Within PBE, potassium iodide (Fm3̄m) is found to have a formation energy from the elements of -1.59 eV per atom. As measured, KI (Fm-3m) has a formation enthalpy of -331 kJ/mol (cubic).